- Fm-3m Rh(111) on R-3m B6O(0001): r²SCAN+rVV10 (remark: this method failed a lab check: work of separation) work of separation W_sep 4.79 J m-2
- P-4m2 HgCdTe2(100) [zincblende (110)] on Pnma Sr2Si(100): r²SCAN+rVV10 with HSE06 band edges valence-band edge of the film above that of the substrate -0.585 eV, conduction-band edge of the film above that of the substrate -0.944 eV
- chalcopyrite CuInTe₂(110) covered by cubic TiRu(110): r²SCAN+rVV10 (remark: this method failed a lab check: work of separation) work of separation W_sep 2.10 J m-2
- Hf/SiGe(110): DFT (r2SCAN) specific interfacial energy -0.629 J m-2
- LuNi₂B₂C (lutetium nickel borocarbide) (I4/mmm): DFT (r2SCAN) shear modulus 84 GPa, E-modulus 221 GPa
- ZnₓCd₁₋ₓTe (x = 0.125)/Hg₀.₃₁₂₅Mg₀.₆₈₇₅Se₀.₁₂₅Te₀.₈₇₅ heterojunction, strained to Zn₀.₂₅Cd₀.₇₅Te (001): HSE06 + spin-orbit coupling conduction-band edge of the second layer above that of the first layer -0.0576 eV, valence-band edge of the first layer above that of the second layer 0.317 eV, calculated Eg(first layer) 1.30 eV, calculated Eg(second layer) 1.56 eV
- Ca₃LaAu₂ (Pmc2₁): DFT (r2SCAN) ρ_calc 5.97 g/cm3, energy above the lowest-energy combination of other phases 27 meV/atom, energy of cohesion 3.45 eV/atom, total DOS at the Fermi energy 0.63 per eV per atom
- monolayer WSSe (S side down) on Sn(100): r²SCAN+rVV10 unrelaxed work of separation W_sep 0.380 J m-2, interlayer distance 3.40 Å, work function Φ of the contact 4.21 eV, ΔE_vac on adding the sheet -0.434 eV